* cyclo[CH2CH2CH2CHCH] adsorbed on Mo(110): detailed balance with unit sticking on optB88-vdW//rev-vdW-DF2 (remark: the same calculation in rev-vdW-DF2 missed its lab check on binding energies) log10 of the thermal desorption rate constant k_des in s⁻¹ at 200 °C -0.7, log10 of the thermal desorption rate constant k_des in s⁻¹ at 300 °C 2.5, log10 of the thermal desorption rate constant k_des in s⁻¹ at 400 °C 4.8